Zr4SrTe8 (C2/m) by r2SCAN+rVV10 -> formation energy -1.2 eV per atom
YLaO3 (Imma) by hybrid DFT (HSE06) -> theoretical least direct gap 5.21 eV, theoretical band gap with spin-orbit coupling 5.21 eV